| Crystal | Symmetry | Case | Theory | Lattice parameter a [Å] | Unit-cell parameter c [Å] |
|---|---|---|---|---|---|
| rhombohedral tantalum manganese boride (TaMnB₄) | R3m, No. 160 | at a (0001) biaxial strain of +1% | DFT-PBEsol | 3.025 | 19.95 |